When the AlH(CH3O)–H bond-breaking step AlH2(CH3O)* → AlH(CH3O)* + H* on Al-terminated D023-ZrAl3(110) is calculated with optB88-vdW//rev-vdW-DF2 (remark: the same calculation in rev-vdW-DF2 missed its lab check), the activation barrier from the adsorbed reactant is 0.28 eV and the energy of the transition state relative to the gas-phase reactant is -2.20 eV.

When a Ga atom (with a share of the trapped electrons; neighbours O at 1.85, 1.92 and 2.05 Å; nearest metal Zn at 2.43 Å; 1.71 Å from the defect) at an O vacancy (charge 0; the missing O was bonded to 2 Ga and 1 Zn; nearest metals Ga at 1.7 Å, Zn at 1.7 Å, Ga at 2.4 Å, Ga at 3.2 Å and Ga at 3.5 Å) in gallium zinc oxide (amorphous, 2 Ga per 1 Zn) is calculated with DFT (r2SCAN) (remark: not checked against measurements; a learned potential made the glass; with the core hole its sign may differ), the initial-state Ga 1s binding-energy shift (relative to its element's mean in the defect-free film) is 0.00 eV and the initial-state Ga 1s binding-energy shift (relative to the same atom without the defect) is -0.24 eV.

When a Se atom occupying an O lattice site in hafnon (HfSiO4) (with the pure elements as reservoirs) is calculated with r2SCAN with HSE06 band edges (remark: not checked against measurements), the formation energy with Fermi level in mid gap is 7.46 eV and the most stable charge with Fermi level in mid gap is 0.00 e.

When an O vacancy with added F near the interface of orthorhombic Hf0.5Zr0.5O2(100) on amorphous SiO2 (5.9 Å into the orthorhombic Hf0.5Zr0.5O2 from interface 1) is calculated with DFT (r2SCAN) (remark: one site in one model; not checked against measurements), the binding energy (positive if bound) relative to a free F atom (charge +1 before and after) is 7.22 eV, the binding energy (positive if bound) relative to a free F atom (charge 0 before and after) is 6.22 eV, the binding energy (positive if bound) relative to a free F atom (Fermi level at the VBM of orthorhombic Hf0.5Zr0.5O2) is 4.40 eV, the binding energy (positive if bound) relative to a free F atom (Fermi level at mid-gap of orthorhombic Hf0.5Zr0.5O2) is 6.63 eV and the binding energy (positive if bound) relative to a free F atom (Fermi level at the CBM of orthorhombic Hf0.5Zr0.5O2) is 5.86 eV.

We ran r2SCAN on HSE06 geometries on a Lu atom occupying a Hf lattice site complexed with a Li interstitial in monoclinic HfO2 (space group P21/c, monoclinic) (charge +1, spin 1/2, about C1 symmetry, nucleus: O with 1 Li at 1.80 Å, 2 Hf at 2.05 to 2.16 Å and 1 Lu at 2.21 Å, 2.82 Å from the atom with the most spin) (remark: the sign means little, as η is near 1) and found that its quadrupole coupling eQVzz/h of ¹⁷O is 0.89 MHz.

When an Ir atom occupying an Au lattice site in AuAl2 (space group Fm-3m, cubic) is calculated with RPBE on r2SCAN geometries (remark: not checked against measurements), the solution energy (against bulk Ir and bulk Au) is -1.21 eV.

When the reaction 1/2 O2(g) → O(surface) on O/Ag(111) with 4.6 O atoms nm⁻² adsorbed on the originally clean surface (0.86 nm² cell) is calculated with rev-vdW-DF2//r2SCAN+rVV10 (remark: r2SCAN+rVV10 missed its lab check; a rebuilt layer, which a real surface needn't reach), the mean reaction energy (from zero up to this coverage) is -0.49 eV and the mean reaction energy (from 3.5 per nm² up to this coverage) is -0.50 eV.

We ran r2SCAN+rVV10 on Pb on Hf's site in 1T-HfS2 (space group P-3m1) (remark: a lower state may be missing) and found that its unpaired electrons (charge 0) is 0.0.